DFT results

DFT (r2SCAN) gives Rb3Pr2SmO6 in C2/m (remark: 4f levels left out) an energy above hull of 2 meV/atom and a density of 5.73 g/cm³.
DFT (r2SCAN) predicts that Cu2WO5 in C2/m has a sizes of spin moments (with spin-orbit coupling, Cu) of 0.63 μB.
DFT (r2SCAN) gives recoil-free γ-ray resonance absorption by antimony-121 in NdPdSb$_{2}$ in #129 a mean isomer shift against InSb of -0.14 mm/s.
DFT (r2SCAN) predicts that Sr$_{3}$(SeO$_{3}$)$_{2}$Cl$_{2}$ in #5 has a nearest neighbours (Se–O) of 1.68 Å, a nearest neighbours (Sr–O) of 2.49 Å and a nearest neighbours (Sr–Cl) of 3.04 Å.